Q: What does MACE-MPA-0 (machine-learned potential) give for HfNbN2 (P3m1) (remark: doubtful: it relaxed to a cell whose proportions differ from the given one's by over 8%)?
A: The bulk modulus B is 203 GPa.

Task: estimate the DFT (PBE) result for CsNaF2 (R-3m) (+0.5% biaxial strain in the (0001) plane) (remark: without LO-TO splitting).
Answer: top zone-centre optical mode 252 cm^-1

Q: What does rev-vdW-DF2 give for TiWAl$_2$ intermetallic (Pmmm, No. 47) (+4.5% [001]/[010] shear strain)?
A: The computed E$_g$ is 0.00 eV.

Task: estimate the DFT (PBEsol) result for ordered W$_{0.5}$Mo$_{0.5}$Co$_3$ (P$\bar{6}$m2, No. 187) (+5.4% [1$\bar{1}$00]/[0001] shear strain).
Answer: average nearest-neighbor distance 2.422 Å, shortest bond length from W to its first coordination sphere 2.457 Å and maximum first-shell W–neighbour separation r$_{max}$ 2.584 Å

Task: estimate the DFT (PBE) result for ordered Ta$_{0.5}$Nb$_{0.5}$C (P3m1, No. 156).
Answer: V/N 11.3 A^3/atom

Task: estimate the DFT (PBEsol) result for TiNb$_3$Co$_8$ intermetallic (P$\bar{4}$m2, No. 115).
Answer: a-axis length 4.676 Å, c lattice constant 6.613 Å, calculated density 9.164 g/cm3 and average nearest-neighbor distance 2.459 Å

Q: What does hybrid DFT (HSE06) give for GeSi$_2$O$_6$ (C222, No. 21) (under 3 GPa pressure)?
A: The computed lowest direct bandgap is 6.697 eV.

Q: What does DFT (PBE) give for BaMgTi$_2$O$_6$ (barium magnesium titanium oxide) (Pmm2, No. 25)?
A: The bulk modulus B is 28 GPa.